DFT results

| compound | method | remark | standard deviation over sites of the reaction energy per H of filling the vacancy from H2 gas (charge 0 when empty and +1 when filled, Fermi level at the conduction band minimum) [eV] | standard deviation over sites of the reaction energy per H of filling the vacancy from H2 gas (charge +2 when empty and +1 when filled, Fermi level at the conduction band minimum) [eV] |
|---|---|---|---|---|
| an O vacancy holding one H in amorphous In-Sn oxide (In:Sn = 9:1) | r²SCAN | a learned potential made the glass; not checked against measurements | 0.32 | 0.41 |